| Compound | Case | Functional | Remark | Result |
|---|---|---|---|---|
| zinc oxide (ZnO) | Cu–Al defect pair (Cu<sub>Zn</sub>–Al<sub>Zn</sub>), charge +1, Cs symmetry, local vibrational mode: the 6th highest of 7, in a phonon gap | r²SCAN | - | share of the mode's kinetic energy (on the defect's Al) 0.31; share of the mode's kinetic energy (on an O 1.79 Å from the defect's Al, the higher in share of 2 such) 0.12; share of the mode's kinetic energy (on an O 1.79 Å from the defect's Al, the lower in share of 2 such) 0.11; share of the mode's kinetic energy (on an O 1.80 Å from the defect's Al) 0.08; share of the mode's kinetic energy (on an O 1.77 Å from the defect's Al) 0.04; angle of the motion from the c axis (for the defect's Al) 73 degrees |
| gallium phosphide (GaP) | H–Mg defect pair (H<sub>i</sub>–Mg<sub>Ga</sub>), charge 0, Cs symmetry, local vibrational mode: the 5th highest of 6, a bend or wag of H across its bond to P | r²SCAN | the cell may be too small; may lie within the host's longitudinal optical band | share of the mode's kinetic energy (on the defect's H) 0.41; share of the mode's kinetic energy (on a P 1.41 Å from the defect's H) 0.21; share of the mode's kinetic energy (on a P 2.39 Å from the defect's Mg, the higher in share of 2 such) 0.04; share of the mode's kinetic energy (on a P 2.39 Å from the defect's Mg, the lower in share of 2 such) 0.04; angle of the motion from a ⟨110⟩ direction (for the defect's H) 0 degrees |